{"compound": "Sc₂CF₂", "space_group": "R3̄m, #166", "method": "rev-vdW-DF2", "me* [m0]": 0.66}
{"compound": "HgMgSi₂P₄", "space_group": "I4̄, #82", "method": "DFT (PBEsol)", "me* [m0]": 0.27}
{"compound": "SrAsH", "space_group": "P2₁/m, #11", "method": "HSE06 hybrid DFT", "me* [m0]": 0.41}
{"compound": "Ba₂SbH", "space_group": "P4/nmm, #129", "method": "HSE06 hybrid DFT", "me* [m0]": 0.25}
{"compound": "InAlSe2", "space_group": "P-1", "method": "DFT-LDA", "me* [m0]": 0.27}
{"compound": "wurtzite AlAs", "measured": "AlAs (zincblende, F-43m): electron mass 0.35 m_e (300 K)", "method": "TASK", "me* [m0]": 0.31}
{"compound": "potassium sodium palladium selenide (KNaPdSe₂)", "space_group": "Cmc2₁, #36", "method": "HSE06 hybrid DFT", "me* [m0]": 0.57}
{"compound": "SnPbSSe", "space_group": "Pm, #6", "method": "r2SCAN meta-GGA", "me* [m0]": 0.21}
{"compound": "intermetallic Ba₂MgBi₂", "space_group": "Ibam, #72", "method": "r2SCAN meta-GGA", "me* [m0]": 0.40}
{"compound": "lithium tin oxide (Li₄SnO₄)", "space_group": "Cmcm, #63", "method": "r²SCAN+D3(BJ)", "me* [m0]": 0.53}
{"compound": "calcium silver gallium selenide (Ca₂AgGaSe₄)", "space_group": "I4̄2m, #121", "method": "DFT (PBEsol)", "me* [m0]": 0.20}
{"compound": "Ga2CrAlO6", "space_group": "R3", "method": "r2SCAN meta-GGA", "remark": "doubtful", "me* [m0]": 0.41}
{"compound": "Rb₃CsC₄O₄", "space_group": "Amm2, #38", "method": "DFT (PBEsol)", "me* [m0]": 0.60}
{"compound": "MoWSeTe₃", "space_group": "Pmn2₁, #31", "method": "rVV10", "me* [m0]": 0.59}
{"compound": "Ba₈As₄SeS", "space_group": "F4̄3m, #216", "method": "r2SCAN meta-GGA", "me* [m0]": 0.42}
{"compound": "In₂Ag₄SbAsSe₈", "space_group": "Cm, #8", "method": "r2SCAN meta-GGA", "me* [m0]": 0.50}
{"compound": "MgCd2Zn2Se5", "space_group": "R3m", "method": "r2SCAN meta-GGA", "me* [m0]": 0.13}
{"compound": "Al₄InN₄Sb", "space_group": "I4̄, #82", "method": "r2SCAN meta-GGA", "me* [m0]": 0.21}
{"compound": "HgVO3", "space_group": "P-1", "method": "r²SCAN+D3(BJ)", "me* [m0]": 1.60}
{"compound": "potassium nitride (KN₃)", "space_group": "R3̄m, #166", "method": "SCAN+rVV10", "me* [m0]": 1.01}
{"compound": "francium thorium iodide (Fr₂ThI₆)", "space_group": "P3̄m1, #164", "method": "DFT (PBEsol)", "remark": "doubtful", "me* [m0]": 1.64}
{"compound": "francium niobium fluoride (FrNbF₆)", "space_group": "R3̄, #148", "method": "DFT (PBEsol)", "remark": "doubtful", "me* [m0]": 6.71}
{"compound": "Al₂AuAgSTe₃", "space_group": "P1, #1", "method": "DFT (PBEsol)", "me* [m0]": 0.09}
{"compound": "In₂S₂Se", "space_group": "R3̄m, #166", "method": "rMGGAC", "remark": "doubtful: the run may have ended in a false, metastable or unconverged electronic or spin state", "me* [m0]": 0.30}
{"compound": "magnesium gallium sulfide (Mg₂Ga₂S₅)", "space_group": "P3̄m1, #164", "method": "r²SCAN+rVV10", "me* [m0]": 0.23}
{"compound": "Pb₃Mg₂S₃Se₂", "space_group": "R3̄m, #166", "method": "DFT (PBEsol)", "me* [m0]": 0.27}
{"compound": "SnCs₂Cl₃Br", "space_group": "I4mm, #107", "method": "r2SCAN meta-GGA", "me* [m0]": 0.27}
{"compound": "BiSbSeTe₂", "space_group": "R3̄m, #166", "system": "nanosheet, 1-layer", "method": "HSE06+D3(BJ)", "me* [m0]": 0.11}
{"compound": "Sc2SeSTe", "space_group": "Cm", "method": "rVV10", "remark": "doubtful: the gap is so narrow that the bands may be inverted", "me* [m0]": 0.52}
{"compound": "HgCdAg₂Rb₂Se₄", "space_group": "C222, #21", "method": "r2SCAN meta-GGA", "me* [m0]": 0.16}
{"compound": "magnesium tin zinc oxide (MgSn₄ZnO₆)", "space_group": "Cm, #8", "system": "nanosheet, 2-layer slab", "method": "HISS", "me* [m0]": 0.91}
{"compound": "BiSb7O12", "space_group": "P1", "method": "r2SCAN meta-GGA", "me* [m0]": 0.80}